Calculated properties

Q: What does PBEsol on r2SCAN geometries give for Pt diffusion by exchange with a vacancy in zirconium(IV) carbide (space group #225) (on C's site, paired with a vacancy of C) (remark: the same calculation in r2SCAN missed its lab check)?
A: The activation energy for diffusion with a frozen-in vacancy concentration is 3.07 eV.

Task: estimate the r²SCAN result for Na diffusion by exchange with a vacancy in ditantalum carbide (space group #164) (on Ta's site, paired with a vacancy of Ta) (remark: this method missed its lab check).
Answer: activation energy for diffusion with a frozen-in vacancy concentration 2.78 eV

Q: What does PBEsol on r2SCAN geometries give for Cr diffusion by exchange with a vacancy in gold dialuminide (space group #225) (on Al's site, paired with a vacancy of Al) (remark: the same calculation in r2SCAN missed its lab check)?
A: The activation energy for diffusion with a frozen-in vacancy concentration is 0.95 eV.

Q: What does optB86b-vdW on r2SCAN geometries give for Ga migration by the vacancy mechanism in Mo2C (space group Pbcn) (on Mo's site, paired with a vacancy of Mo, axes a < c < b) (remark: the same calculation in r2SCAN missed its lab check)?
A: The activation energy for diffusion with a frozen-in vacancy concentration is 2.47 eV.

Q: What does r²SCAN give for vanadium diffusion by exchange with a vacancy in rhodium aluminide (space group #221) (on Rh's site, paired with a vacancy of Rh) (remark: this method missed its lab check; an upper bound)?
A: The activation energy for diffusion with a frozen-in vacancy concentration is 3.55 eV.

Q: What does r²SCAN give for Au diffusion by exchange with a vacancy in RuTi intermetallic (space group #221) (on Ti's site, paired with a vacancy of Ti) (remark: this method missed its lab check; may not be converged with the cell's size; an upper bound)?
A: The activation energy for diffusion with a frozen-in vacancy concentration is 2.81 eV.

Q: What does r²SCAN give for Pd diffusion by exchange with a vacancy in tantalum disilicide (space group #180) (on Si's site, paired with a vacancy of Si) (remark: this method missed its lab check)?
A: The activation energy for diffusion with a frozen-in vacancy concentration is 0.82 eV.

Q: What does PBEsol on r2SCAN geometries give for Nb diffusion by exchange with a vacancy in Mo3Al intermetallic (space group #223) (on Mo's site, paired with a vacancy of Mo) (remark: the same calculation in r2SCAN missed its lab check; an upper bound)?
A: The activation energy for diffusion with a frozen-in vacancy concentration is 3.45 eV.